DFT results

hafnon (HfSiO₄); r2SCAN; single-crystal elastic constant C33 506.5 GPa; single-crystal elastic constant C44 119.5 GPa; Poisson's ratio (Voigt–Reuss–Hill average) 0.292; longitudinal wave speed c_L in a polycrystal 7.560 km s⁻¹; shear sound speed (polycrystalline) 4.099 km s⁻¹; Debye characteristic temperature from elastic data 618.2 K
trigonal HfTi₂VN₄ (P3m1); PBEsol; single-crystal elastic constant C33 635.3 GPa; single-crystal elastic constant C44 99.84 GPa; Poisson's ratio (Voigt–Reuss–Hill average) 0.280; longitudinal wave speed c_L in a polycrystal 7.764 km s⁻¹; shear sound speed (polycrystalline) 4.292 km s⁻¹; Debye characteristic temperature from elastic data 670.0 K
tetragonal SrRuP (P4/nmm); HSE06; single-crystal elastic constant C33 41.45 GPa; single-crystal elastic constant C44 13.63 GPa; Poisson's ratio (Voigt–Reuss–Hill average) 0.210; longitudinal wave speed c_L in a polycrystal 4.247 km s⁻¹; shear sound speed (polycrystalline) 2.574 km s⁻¹; Debye characteristic temperature from elastic data 292.4 K
La2GaAl2Ge (P-6m2); HISS+SOC; single-crystal elastic constant C33 109.7 GPa; single-crystal elastic constant C44 68.70 GPa; Poisson's ratio (Voigt–Reuss–Hill average) 0.177; longitudinal wave speed c_L in a polycrystal 5.407 km s⁻¹; shear sound speed (polycrystalline) 3.387 km s⁻¹; Debye characteristic temperature from elastic data 385.8 K
PdGaO2 (P63/mmc); PBEsol; single-crystal elastic constant C33 574.1 GPa; single-crystal elastic constant C44 43.43 GPa; Poisson's ratio (Voigt–Reuss–Hill average) 0.320; longitudinal wave speed c_L in a polycrystal 6.132 km s⁻¹; shear sound speed (polycrystalline) 3.158 km s⁻¹; Debye characteristic temperature from elastic data 470.4 K
MgCN2 (R-3m); r2SCAN; single-crystal elastic constant C33 409.3 GPa; single-crystal elastic constant C44 2.93 GPa; Poisson's ratio (Voigt–Reuss–Hill average) 0.381
trigonal YScCu₂Ge₂ (P3m1); PBEsol; single-crystal elastic constant C33 146.8 GPa; single-crystal elastic constant C44 79.93 GPa; Poisson's ratio (Voigt–Reuss–Hill average) 0.225; longitudinal wave speed c_L in a polycrystal 5.539 km s⁻¹; shear sound speed (polycrystalline) 3.299 km s⁻¹; Debye characteristic temperature from elastic data 422.2 K
tetragonal Hf₄ZrN₄ (I4/m); r2SCAN; single-crystal elastic constant C33 411.2 GPa; single-crystal elastic constant C44 117.0 GPa; Poisson's ratio (Voigt–Reuss–Hill average) 0.275; longitudinal wave speed c_L in a polycrystal 5.765 km s⁻¹; shear sound speed (polycrystalline) 3.214 km s⁻¹; Debye characteristic temperature from elastic data 453.3 K
tetragonal Zr₂CB (P4mm); PBEsol; single-crystal elastic constant C33 445.9 GPa; single-crystal elastic constant C44 104.0 GPa; Poisson's ratio (Voigt–Reuss–Hill average) 0.233; longitudinal wave speed c_L in a polycrystal 7.646 km s⁻¹; shear sound speed (polycrystalline) 4.510 km s⁻¹; Debye characteristic temperature from elastic data 625.3 K
tetragonal Ag₃BiTe₄ (I-42m); PBEsol; single-crystal elastic constant C33 52.67 GPa; single-crystal elastic constant C44 12.55 GPa; Poisson's ratio (Voigt–Reuss–Hill average) 0.411; longitudinal wave speed c_L in a polycrystal 2.969 km s⁻¹; shear sound speed (polycrystalline) 1.157 km s⁻¹; Debye characteristic temperature from elastic data 122.1 K
rhombohedral MgAgCl₃ (R-3); PBEsol; single-crystal elastic constant C33 49.68 GPa; single-crystal elastic constant C44 3.08 GPa; Poisson's ratio (Voigt–Reuss–Hill average) 0.422; longitudinal wave speed c_L in a polycrystal 3.824 km s⁻¹; shear sound speed (polycrystalline) 1.404 km s⁻¹; Debye characteristic temperature from elastic data 170.5 K
Zr5Zn (P-62m); PBEsol; single-crystal elastic constant C33 171.2 GPa; single-crystal elastic constant C44 38.32 GPa; Drude plasma energy ħω_p averaged over directions 1.566 eV; Drude ħω_p (ab-plane component) 1.517 eV; c-axis unscreened plasma energy 1.660 eV; ⟨ρλ⟩ (orientational average) 40.17 10⁻¹⁶ Ω m²